First-principles data

DFT (r2SCAN) predicts that a C dangling bond (backed by three Si, a C adatom over a second-layer C) with B in place of the C near the interface of SiO2 on the polar faces of 4H-SiC (0.4 Å into a-SiO₂ from interface 1 (a-SiO₂ on Si-face (0001) 4H-SiC)) (remark: one site in one model; shallow levels aren't counted) has a thermodynamically stable charge state over the entire 4H-SiC band gap of 0.00 e.